DFT results

freestanding HfO$_{2}$ membrane with (001) faces and 6 cation layers, derived from the polar oIII polymorph (Pca2_1), c-axis polarization, (1×2) surface cell, passivated with 2 OH⁻ at the positive polar face and 2 H⁺ at the negative polar face, 1 Al on Hf sites plus 1 F on O sites in a 52 Å² cell, dopants mid-film; r²SCAN on r²SCAN+rVV10 geometries (remark: not checked against measurements; includes a rearrangement of a face; sensitive to the arrangement of H; its sign can depend on which middle layer the dopants took); ΔE$_{vac}$(doped) − ΔE$_{vac}$(undoped) with ΔE$_{vac}$ taken as positive minus negative polar face: -1.65 eV